Computed values

formula & symmetry & system & functional & remark & result \\
\hline
CsLi2SbBr6 & R-3 & - & optB88-vdW & - & G_Hill 7.40 GPa; VRH-averaged elastic modulus E 19.36 GPa; elastic constant C11 31.78 GPa; elastic constant C12 11.86 GPa; elastic constant C13 9.66 GPa \\
HfTaAl & Ima2 & - & MACE-MPA-0 (machine-learned potential) & doubtful: it relaxed to a cell whose proportions differ from the given one's by over 8% & atomic volume 18.8 Å3/atom \\
GaAl4AsSb4 & R3m & - & TM & - & formation enthalpy -0.07 eV atom⁻¹ \\
BaRa3Pd2O6 & C2 & - & HSE & doubtful: the cell and its end members may not have kept one structure & mixing enthalpy with respect to Immm Ra2PdO3 and Immm Ba2PdO3 2.834 meV atom⁻¹ \\
CaPbSn2Te4 & P2/m & - & GGA-PBEsol & doubtful & electron band mass 0.11 m₀ \\
Cs2CdSnCl6 & Fm-3m & - & GGA-PBEsol & - & theoretical bandgap 1.63 eV \\
MgMoF6 & R-3 & - & DFT-LDA & - & density of states within about 0.2 eV of the Fermi energy 0.870 states/eV per atom; spin polarisation of the electronic states near the Fermi level 100 %; largest atomic spin magnetic moment 1.622 μB \\
YRhNi2 & C2/m & - & GAM & - & atomic volume 15.7 Å3/atom \\
AgMg3Zn2 & Amm2 & - & GGA-PBEsol & - & atomic volume 17.4 Å3/atom \\
Zr3NbC4 & Cmmm & - & r²SCAN+SOC & - & atomic volume 12.5 Å3/atom \\
BaAu & R-3m & - & BEEF-vdW & doubtful & lowest ω_opt(Γ) (< 0 if imaginary) 34.28 cm-1 \\
MoVIr2 & P4/mmm & - & GGA-PBEsol & - & bulk modulus B0 319 GPa \\
PrAlSe2 & Pm & on the lattice of PrGaSe2 & HSE & - & magnetic moment per atom 0.50 μB per atom \\
Na2YSbTe4 & P2/m & - & r²SCAN & - & formation enthalpy -1.06 eV atom⁻¹ \\
Hg4SSeTe2 & I-42m & uniaxial [110] strain of +2.4% & GGA-PBEsol & - & E(ε) − E(0) 2.227 meV atom⁻¹; uniaxial stress (+ tensile, − compressive) 0.981 GPa \\
Mo2Ru3Al & Cmmm & - & SevenNet-l3i5 (machine-learned potential) & - & lowest ω_opt(Γ) (< 0 if imaginary) 20.90 cm-1 \\